When a Si-for-Ga substitution (Si_Ga) (site 4 of 4) in Ga4Te3S (P1, triclinic) (site fraction 1/16) is calculated with rVV10, the calculated largest energy gap near the Fermi level is 0.392 eV and the calculated E_gap (HOMO-LUMO) is 0.000 eV.
When lutetium disilicide (P6/mmm, hexagonal) is calculated with GGA-PBE, the density of states within about 0.4 eV of the Fermi energy is 0.474 states/eV per atom.
When a sheet of Janus PtSSe (P3m1, trigonal) (3 ML) is calculated with GGA-PBEsol (remark: doubtful), the density of states within about 0.2 eV of the Fermi energy is 0.162 states/eV per atom.
When a (10-10) film of ZnS (about 10 Å thick) is calculated with DFT-LDA, the electron affinity χ is 4.2 eV.
We ran GGA-PBE on the Hg2ZnS2Se (11-20) surface (P3m1, trigonal) (4.2 Å thick) and found that its calculated minimum direct energy gap is 1.550 eV.
We ran GGA-PBE on Zn substituting for Si in Pt2GeSi (Pmc21) (1 in 8) and found that its density of states within about 0.4 eV of the Fermi energy is 0.257 states/eV per atom.
We ran BLYP on the Nb2SC (010) surface (Imm2, orthorhombic) (4.8 Å thick) and found that its electron work function is 3.8 eV.
We ran AM05 on the InGaS3 (010) surface (Cc, monoclinic) (10.0 Å thick) and found that its electron affinity χ is 4.8 eV.
We ran GGA-PBE on a sheet of WMoO6 (Pm) (1 layer) (remark: doubtful) and found that its IP is 8.1 eV.
We ran GGA-PBE on the (110) surface of Nb2SiC (P4/mmm) (4.8 Å film) and found that its electron work function is 4.5 eV.
When the dipotassium sodium aluminum hexafluoride (110) surface (Fm-3m, cubic) (5.7 Å thick) is calculated with HSE06@PBE, the calculated minimum direct energy gap is 7.419 eV.
When CaHfSi2 (Amm2, orthorhombic) is calculated with GGA-PBEsol (remark: doubtful: it includes the strain energy of another functional's geometry), the E_form is -0.6 eV per atom.
We ran GGA-PBE on the (11-20) surface of Ga2AlAs3 (P3m1) (6.1 Å film) and found that its IP is 5.1 eV.
We ran SevenNet-l3i5 (machine-learned potential) on the GaAlBi2 (11-20) surface (P3m1, trigonal) (8.9 Å thick) and found that its specific surface energy is 0.3 J/m².
We ran HSE06@PBE on a sheet of AgBP2S6 (C2, monoclinic) (3 ML) and found that its calculated minimum direct energy gap is 2.168 eV.
When a (010) film of NbWO4 (film thickness ca. 11 Å, Miller indices {110} in the underlying tetragonal lattice, Se substitution at the outermost O positions) is calculated with GGA-PBE, the ⟨dNN⟩ is 2.058 Å, the thickness between the outermost atoms is 11.69 Å and the substituent–host NN distance in the slab is 2.607 Å.